Computed values

Q: What does PET-OMat-S (machine-learned potential) give for the Cu6 Pd5 Pt1(010) surface (Cmmm) (d_slab = 6.3 Å)?
A: The surface energy γ is 1.48 J/m².